Calculated properties

According to rev-vdW-DF2, the reaction MoBr4(g) + Si3H8(g) → MoSi2(s) + SiBr4(g) + 4 H2(g) (remark: this method missed its lab check, putting depositions too far uphill) has an electronic energy change of the reaction, ΔE of -4.14 eV, a free energy change of the reaction at 200 °C, 1 bar of each gas of -5.36 eV, a free energy change of the reaction at 300 °C, 1 bar of each gas of -5.58 eV and a free energy change of the reaction at 400 °C, 1 bar of each gas of -5.80 eV.

According to r2SCAN+rVV10//rev-vdW-DF2, the reaction IrCp(CO)2(g) + 29/2 O3(g) → Ir(s) + 7 CO2(g) + 29/2 O2(g) + 5/2 H2O(g) (remark: this method missed its lab check, putting depositions too far uphill) has an electronic energy change of the reaction, ΔE of -57.54 eV, a free energy change of the reaction at 200 °C, 1 bar of each gas of -62.87 eV, a free energy change of the reaction at 300 °C, 1 bar of each gas of -64.05 eV and a free energy change of the reaction at 400 °C, 1 bar of each gas of -65.20 eV.

At the RPBE//rev-vdW-DF2 level, the reaction 6 AlH3(N(CH3)3)(g) + PtF6(g) → Pt(s) + 6 AlF(g) + 6 N(CH3)3(g) + 9 H2(g) (remark: this method missed its lab check, putting depositions too far uphill) shows an electronic energy change of the reaction, ΔE of -9.47 eV, a free energy change of the reaction at 200 °C, 1 bar of each gas of -18.97 eV, a free energy change of the reaction at 300 °C, 1 bar of each gas of -20.81 eV and a free energy change of the reaction at 400 °C, 1 bar of each gas of -22.65 eV.

According to r2SCAN+rVV10//rev-vdW-DF2, the reaction 7 Al(C2H5)3(g) + [NiCl2]2(g) → Ni2Al3(s) + 4 Al(C2H5)2Cl(g) + 13 C2H4(g) + 13/2 H2(g) (remark: this method missed its lab check, putting depositions too far uphill) has an electronic energy change of the reaction, ΔE of 3.71 eV, a free energy change of the reaction at 200 °C, 1 bar of each gas of -7.16 eV, a free energy change of the reaction at 300 °C, 1 bar of each gas of -9.05 eV and a free energy change of the reaction at 400 °C, 1 bar of each gas of -10.93 eV.